We ran r²SCAN on magnesium titanium oxide (Mg3TiO5) (space group Pbam) and found that its formation energy is -3.04 eV/atom.
When the (112) surface of Ti2CrAl5 (space group P4/mmm) is calculated with r²SCAN, the work function is 4.46 eV.
We ran r²SCAN on cesium indium oxide (CsInO2) (space group R-3m) and found that its volume is 17.0 Å³/atom.
When the (101) facet of Mg2NNbO5Ti (space group Pbca) is calculated with r²SCAN, the surface energy is 1.23 J/m2.
We ran r²SCAN on lanthanum copper silicide (LaCu5Si) (space group C2/m) (nonmagnetic calculation) and found that its formation energy is -0.22 eV/atom.
We ran r2SCAN+DMFT at 600 K with U = 6.1 eV and a fixed double counting, paramagnetic on BaFe4Ge6Ru2Sr2 (space group I4/mmm) (u: 6.1, double counting: fixed, bands: r2scan, kelvin: 600) and found that its paramagnet's gap by DMFT is 0.0 eV, its paramagnet's largest lasting local moment along one axis by DMFT is 1.19 μB and its largest instantaneous local moment along one axis by DMFT is 2.09 μB.
When tetragonal BiCoO3 is calculated with r2SCAN+U, the magnetic moment is 0.00 μB/atom.
When AgZn2(PO4)2 (space group P21/c) is calculated with HSE06, the theoretical least direct gap is 2.22 eV.